First-principles data

Compound & Symmetry & Method & Remark & Mixing enthalpy with respect to Cc KHSe and Cc KHS [meV per atom] \\
\hline
K4H4SeS3 & P1 & WC & doubtful: it includes the strain energy of another functional's geometry & 0.209 \\